DFT results

HfFeIr₂CoNiGa₂ (#24) was studied in DFT (PBEsol), where its Ni–neighbour distance averaged over the 13 closest atoms equals 2.720 Å.